Computed values

Compound & Space group & Case & Theory & Result \\
\hline
Sn$_{2}$Cu$_{3}$Ag$_{3}$ & R3m & at p = 1.5 GPa & DFT (LDA) & DOS near E$_{F}$ (about ±0.2 eV) 0.221 states/eV per atom \\
Co$_{4}$SrP$_{3}$ & P4/mmm & - & PET-OMat-S (machine-learned potential) & heat of formation -0.75 eV atom⁻¹ \\
Pd$_{2}$SrSi$_{2}$ & P4/nmm & - & AM05 & DOS near E$_{F}$ (about ±0.2 eV) 0.457 states/eV per atom \\
Al$_{5}$Mo & R$\bar{3}$c & - & DFT (LDA) & DOS near E$_{F}$ (about ±0.4 eV) 0.274 states/eV per atom \\